Simulation summary

Crystal & Space group & Method & Enthalpy of mixing ΔH$_{mix}$ from the Imm2 end members Ti$_2$HfCN$_2$ and Ti$_2$RuCN$_2$ [meV/atom] \\
\hline
RuHfTi$_4$C$_2$N$_4$ & C2 & PBE+D3(BJ)-ATM & 44.69 \\